DFT results

crystal  symmetry  system  functional  remark  result
YK2O6I  #225  +2% (001) biaxial strain  MACE-MPA-0 (machine-learned potential)  -  strain energy Es 8.632 meV per atom; ⟨σ∥⟩ (tension positive) 4.499 GPa
GeBi2SeTe3  #160  +2.4% (11-20) biaxial strain  rVV10  -  strain energy Es 7.189 meV per atom; ⟨σ∥⟩ (tension positive) 1.389 GPa
Ni3RuSi8  #221  +2.4% (001) biaxial strain  PBEsol  doubtful  strain energy Es 6.992 meV per atom
AgInTe2O8  C2/m  +1.5% biaxial strain in the (001) plane  r2SCAN  -  strain energy Es 1.524 meV per atom; ⟨σ∥⟩ (tension positive) 1.028 GPa
Ti3MoIr2  Cmmm  +1% biaxial strain in the (001) plane  MACE-MPA-0 (machine-learned potential)  -  strain energy Es 2.783 meV per atom; ⟨σ∥⟩ (tension positive) 2.931 GPa
Ba4Ge3O10  #139  +1.5% [110] uniaxial strain, lateral dimensions fixed  rigid-ion Morse (force field)  -  strain energy Es 2.594 meV per atom; uniaxial stress σ (positive in tension) 4.139 GPa
SnPb3STe3  #160  uniaxially strained by -1% along [0001]  r2SCAN+rVV10  -  strain energy Es 0.409 meV per atom; uniaxial stress σ (positive in tension) -0.423 GPa
BeO  P42/mnm  +0.5% uniaxial strain along [001]  Tersoff (force field)  -  strain energy Es 0.289 meV per atom; uniaxial stress σ (positive in tension) 2.327 GPa
Cu2MgGeTe4  #121  +1.5% (001) biaxial strain  PBEsol+D3(BJ)  -  strain energy Es 2.103 meV per atom; ⟨σ∥⟩ (tension positive) 0.825 GPa
AuAg3Se2  #155  +2% [11-20] uniaxial strain, lateral dimensions fixed  PET-MAD-S 1.6 (machine-learned potential)  -  strain energy Es 1.491 meV per atom; uniaxial stress σ (positive in tension) 1.102 GPa
Al2In4PSb5  #156  +3% (0001) biaxial strain  GAM  -  strain energy Es 14.59 meV per atom; ⟨σ∥⟩ (tension positive) 2.227 GPa
AlScYN3  #156  uniaxially strained by -1.6% along [1-100]  N12  -  strain energy Es 2.714 meV per atom; uniaxial stress σ (positive in tension) -4.879 GPa
Ba5P4  #64  +1.5% (001) biaxial strain  CHGNet 0.3.0+D3(BJ) (machine-learned potential)  -  strain energy Es 1.573 meV per atom; ⟨σ∥⟩ (tension positive) 0.458 GPa
chalcopyrite AlAgS2  -  +1.2% (110) biaxial strain  PET-OMat-S (machine-learned potential)  -  strain energy Es 1.878 meV per atom; ⟨σ∥⟩ (tension positive) 1.194 GPa
AlGa2N3  #119  uniaxially strained by -0.8% along [110]  WC  -  strain energy Es 0.373 meV per atom; uniaxial stress σ (positive in tension) -1.325 GPa
CdMg2Se2Te  #36  uniaxially strained by -1% along [100]  r2SCAN  -  strain energy Es 0.400 meV per atom; uniaxial stress σ (positive in tension) -0.442 GPa
TiSi3C4  #156  uniaxially strained by +1.6% along [0001]  PET-OMAD-S (machine-learned potential)  -  strain energy Es 3.571 meV per atom; uniaxial stress σ (positive in tension) 6.319 GPa
Zn2Mg4S4TeSe  #8  applied [001]–[010] shear of +4.5%  r2SCAN  -  strain energy Es 2.727 meV per atom; shear stress τ 0.819 GPa
GaAl6P4As3  R3m  +2% biaxial strain in the (11-20) plane, other dimensions held  r2SCAN  -  strain energy Es 10.53 meV per atom; ⟨σ∥⟩ (tension positive) 3.767 GPa
ZnMg2O3  #9  +1.2% (001) biaxial strain  r2SCAN  -  strain energy Es 2.766 meV per atom; ⟨σ∥⟩ (tension positive) 3.086 GPa
Al2CuNiCo  #156  applied [0001]–[1-100] shear of +4.5%  EAM (force field)  -  strain energy Es 2.082 meV per atom; shear stress τ 1.000 GPa
Ge3Si2C  P3m1  +2.4% biaxial strain in the (11-20) plane, other dimensions held  PET-OMat-S (machine-learned potential)  -  strain energy Es 13.05 meV per atom; ⟨σ∥⟩ (tension positive) 4.408 GPa
W4SeTe7  #8  +1.6% [001] uniaxial strain, lateral dimensions fixed  rVV10  -  strain energy Es 2.530 meV per atom; uniaxial stress σ (positive in tension) 1.916 GPa
Zn2Cd3S4Se  #160  -1.5% [11-20] uniaxial strain, lateral dimensions fixed  MACE-MPA-0 (machine-learned potential)  -  strain energy Es 1.366 meV per atom; uniaxial stress σ (positive in tension) -1.205 GPa